DFT results

With r2SCAN with semicore states, we obtain for a Ga atom (bonded to 4 O at 1.83 to 1.87 Å) in a-InGaZnO4 at a low density of 5.53 g/cm³ (defect-free, quenched sample 4) (remark: such values missed their lab check; a learned potential made the glass) a ⁷¹Ga C_Q of -6.0 MHz.

Calculations on a freestanding (101) thin film (t = 2.96 nm) of tetragonal MoSi2 (moly disilicide) in I4/mmm, #139 (30 atomic layers, both faces Si-terminated and cut 0.99 Å above the next Mo layer) with PBEsol on rescaled r2SCAN geometries yield a density of states at the Fermi level of 0.235 states/(eV atom).

Calculations on a substrate-free film comprising 5 (111) cation planes of the cubic HfO2 crystal (P-43m) (with 1 HF taken up on each face per 44 Å² cell) with r2SCAN on r2SCAN+rVV10 geometries (remark: not checked against measurements) yield a ΔE_bulk of the parent phase relative to the m-phase (P21/c) of 176.4 meV per cation.

Calculations on W at the (10-12)[1-210] symmetric tilt grain boundary in hcp Ru (substituting for Ru, 1.46 solute atoms per nm²) with PBEsol + Landauer transport (remark: the same calculation in r2SCAN missed its lab check on pure metals' clean boundaries; may not be converged) yield a segregation-induced change in GB specific resistance of 0.002 fΩ m², a specific resistance of 0.547 fΩ m², a ⟨R⟩, average electron reflection probability of 48.7 % and a conductance per area from the Landauer formula of 0.8903 ×10¹⁵ S/m².

Calculations on the removal of one surface atom as Cu(g) on O-covered Cu(111) at a coverage of 1.5 O atoms/nm², starting from the clean surface (0.66 nm² cell) with r2SCAN+rVV10 (remark: not checked against measurements; an upper bound) yield a removal energy at the easiest site found, with any ligands taken from the surface of 5.35 eV.

Calculations on wurtzite GaN with In on 33.3% of the cation sites ((0001) film at +3% biaxial strain, one quasi-random Ga32In16N48 cell, single domain) with r²SCAN (remark: the same calculation in r2SCAN+rVV10 missed its lab check) yield a clamped-film piezoelectric coefficient d33,f along the film normal of 5.04 pm/V.

Calculations on hexagonal 2H-MoSe2 (P63/mmc) with Se sites 2.08% occupied by Cl (6.7×10²⁰ dopants/cm³) (bulk layered crystal, periodic array of neutral dopants, at the undoped r2SCAN+rVV10 lattice, site symmetry 3m) with r2SCAN+rVV10 (remark: not checked against measurements) yield a mean Cl nearest-neighbour bond length of 2.501 Å, a Cl offset from the regular lattice position of 0.07 Å and an average nearest-neighbor distance of the replaced atom in the undoped crystal of 2.530 Å.

With r²SCAN, we obtain for the point defect C(i) in low quartz (silicon(IV) oxide) (charge +2) (remark: metastable, as the same atoms form a lower defect) a Si Bader charge (one atom, 0.9 Å from the defect center) of 3.09 e, an O Bader charge (one atom, 1.7 Å from the defect center) of -1.33 e, an O Bader charge (one atom, 1.9 Å from the defect center) of -1.60 e, a partial charge q from Bader analysis of one O atom 2.0 Å away from the defect center, the lower in signed value of 2 types there of -1.57 e, a partial charge q from Bader analysis of one O atom 2.0 Å away from the defect center, the higher in signed value of 2 types there of -1.34 e and an O Bader charge (one atom, 2.6 Å from the defect center) of -1.64 e.

With ωB97X-D3(BJ), we obtain for gaseous NiCl (name: nickel monochloride) a Ni–Cl interatomic distance of 2.098 Å.

With r2SCAN ΔSCF, we obtain for an O atom (neighbours Zn at 1.88 Å (which has 4 O), Zn at 1.91 Å (4 O), In at 2.14 Å (6 O)) in amorphous In-Ga-Zn oxide (In:Ga:Zn = 3:1:2) (defect-free, quenched sample 2) (remark: not checked against measurements; a learned potential made the glass) a XPS chemical shift ΔE_b of the O 1s level relative to its mean in the defect-free film of -0.21 eV.

Calculations on an H-occupied O vacancy in amorphous Ga-Zn oxide with Ga:Zn = 1:2 (charge +1, with H bonded to Zn at 1.66 Å, Zn at 1.71 Å, and 2.68 Å from the nearest O) with r²SCAN (remark: a learned potential made the glass; this method's wavenumbers just missed their lab check) yield a top harmonic frequency among the H vibrations of 1517 cm-1 and a Bader charge on H of -0.44 e.

With RPBE//rev-vdW-DF2, we obtain for the reaction NiI* → Ni* + I* on Ni-terminated δ-Ni2Si(100) (axes b < a < c) (remark: no saddle was found on the path) a barrier along the proposed path, relative to the adsorbed reactant of 0.67 eV.

With rev-vdW-DF2, we obtain for substitutional Mg at a site 2.1 Å below the Mo(110) surface a h_Mg above the clean-surface top atomic plane of -2.14 Å, a Δr(Mg) relative to the lattice site of 0.01 Å, a minimum Mg–Mo interatomic distance of 2.77 Å, a Mg Bader charge of 1.47 e and a greatest distance moved by a host atom of 0.13 Å.

With HSE06, we obtain for Mo on C's site in 4H-SiC in P63mc (on the 2b site with 4 Si neighbours at a mean 1.88 Å, with the pure elements as reservoirs) (remark: a hybrid suits this metal reservoir poorly; not checked against measurements) a formation energy ΔE_f with the Fermi level at the center of the bandgap of 7.83 eV, a ground-state defect charge for E_F − E_V = E_g/2 of 1 e, an E_form at the VBM (q = +3) of 4.60 eV, an E_form at the VBM (q = +2) of 5.03 eV, an E_form at the VBM (q = +1) of 6.26 eV and an E_form at the VBM (q = 0) of 7.96 eV.

With B2GP-PLYP-D3(BJ)//ωB97X-D3(BJ), we obtain for the gas-phase dissociative electron attachment e⁻ + Zr(NMe2)(OH) → Zr(NMe2)⁻ + OH (remark: not checked against measurements; a ground state's spin is unsure; spin-contaminated) a thermochemical threshold at 0 K of 5.11 eV.

With ωB97M-V without VV10//ωB97X-D3(BJ), we obtain for gaseous SeH(SiMe3) (name: hydrido(trimethylsilyl)selenium) a net dipole moment of 1.85 D.

With r²SCAN, we obtain for the H(i)-Ti(Hf) complex in hafnon (hafnium(IV) silicate) (charge +1, C1 symmetry, local vibrational mode: the 3rd highest of 4, a bend or wag of H across its bond to O, in a phonon gap) (remark: its lab check passed, but had no case like this) a change in harmonic vibrational frequency on ¹⁸O labelling of one ¹⁶O lying 0.99 Å from the H of the defect of -11.0 cm-1.

With r²SCAN, we obtain for the point defect P(i) in tetragonal CuAl2 (copper dialuminide) in I4/mcm, #140 (most stable site, P next to 4 Al, P taken from PH3 with release of H2) (remark: not checked against measurements) a dissolution energy neglecting zero-point vibrations of 1.09 eV and a heat of solution with zero-point correction of 0.91 eV.

Calculations on CCCC adsorbate on Al-terminated γ-TiAl (110) with r2SCAN+rVV10//rev-vdW-DF2 (remark: the same calculation in rev-vdW-DF2 missed its lab check; the slab's lower magnetic state isn't used) yield a formation energy (reference species: CH4(g), H2(g)) of 6.30 eV.

With r2SCAN+rVV10, we obtain for polar Pca2₁ Hf0.5Zr0.5O2 with cation-site Gd and anion-site F fractions of 6.25% and 3.12% respectively (stress-free, one quasi-random Hf15Zr15Gd2O62F2 cell, uniform polarization reversal through the tetragonal structure) (remark: not checked against measurements) an activation barrier for ferroelectric switching of 59.6 meV per formula unit, an energy offset of the reversed-polarization state from the starting state, without dopant migration of 14.0 meV per formula unit and a spontaneous polarization P_s (half the switched charge along c) of 50.2 μC cm⁻².

With HSE06-D3(BJ)//r2SCAN+rVV10, we obtain for the reaction ZrBr2* + 2 F* → Zr vacancy + ZrF2Br2(g) at a top Zr atom (originally bonded to 6 F) on β-ZrF4(100) surface (1.54 nm² cell) (remark: not checked against measurements; a state may be metastable) an energy required for desorption of the etch product of 2.97 eV.

Calculations on C on Si's site next to Hf on Si's site in beta-Si3N4 in P63/m (charge -3, C1 symmetry, local vibrational mode: the 2nd highest of 2 found about its light atoms) with r²SCAN (remark: the defect has a further local mode, which wasn't calculated; may lie within the host's longitudinal optical band) yield an ω_harm of 1152 cm-1, a harmonic frequency with ¹³C substituted for ¹²C at the defect C atom of 1133 cm-1 and a harmonic vibrational frequency with one ¹⁴N atom 1.43 Å from the defect's C replaced by ¹⁵N of 1139 cm-1.

With r2SCAN on r2SCAN+rVV10 geometries, we obtain for a Cl atom (in BCl; bonded to B) of reacted BCl3 (split into BCl (on W) and 2 × Cl (on W)) on bare W(110) (coverage 0.88 per nm²) (remark: other products may be lower) an atoms-in-molecules (AIM) charge on Cl in the ground state of -0.72 e, a Bader atomic charge q(Cl) in the core-hole final state, hole charge counted of -0.08 e and an extra electrons in the adsorbate's Bader volumes with the core hole relative to the ground state (overestimate of charge transfer) of 0.82.

Calculations on the tetragonal (P42/nmc) phase of HfO2 doped with La on 6.25% of cation sites, with 1.56% of the O sites vacant for charge compensation (clamped to the polar phase's (001) plane at -2% biaxial strain, in its own lowest orientation, one quasi-random Hf30La2O63 cell) with r2SCAN+rVV10 (remark: the tetragonal cell is distorted, and is tetragonal only on average) yield an effective number of nearest neighbors of La of 7.8, an average bond distance of La to its bonded neighbors of 2.426 Å, an effective number of nearest neighbors of Hf of 6.6, an average bond distance of Hf to its bonded neighbors of 2.124 Å, an effective number of nearest neighbors of O of 3.3 and an average bond distance of O to its bonded neighbors of 2.132 Å.